First-principles data

1. AlB7As8 [P-6m2]: PBE+D3(BJ) directionally averaged hole effective mass (harmonic mean) 0.377 m0
2. NbHf₃O₈ [#38], +0.75% biaxial strain in the (001) plane: CHGNet 0.3.0 (machine-learned potential) volume 11.3 Å3/atom
3. W₄CS [#119]: PBEsol mean density of states in a window of roughly ±0.2 eV centred on EF 0.593 states/eV per atom
4. In [Fm-3m]: PBE elastic modulus C44 8.02 GPa, polycrystalline Poisson's ratio ν (Hill average) 0.458; vs measured: In (I4/mmm): Poisson's ratio 0.45 (298 K)